First-principles data

According to optPBE-vdW, MnNi<sub>2</sub>In<sub>3</sub> in P4/mmm, tetragonal has a DOS near E<sub>F</sub> (about ±0.4 eV) of 0.540 states/eV per atom and a largest local magnetic moment (spin contribution) of 3.057 Bohr magnetons.
At the PBEsol level, MnOs<sub>6</sub>Al<sub>5</sub> in Cmmm, orthorhombic (fixed MnFe<sub>6</sub>Al<sub>5</sub> cell) shows a DOS near E<sub>F</sub> (about ±0.4 eV) of 0.497 states/eV per atom.
According to r2SCAN, V<sub>6</sub>MnCo in Cmmm, orthorhombic ((010) in-plane biaxial strain of +1.5%) has a DOS near E<sub>F</sub> (about ±0.4 eV) of 0.888 states/eV per atom, a strain energy E<sub>s</sub> of 7.626 meV per atom and an average in-plane stress (tensile positive) of 6.321 GPa.
At the rev-vdW-DF2 level, Hf<sub>5</sub>S<sub>2</sub>Se<sub>4</sub>Te<sub>4</sub> in P3m1, trigonal shows a DOS near E<sub>F</sub> (about ±0.4 eV) of 0.254 states/eV per atom.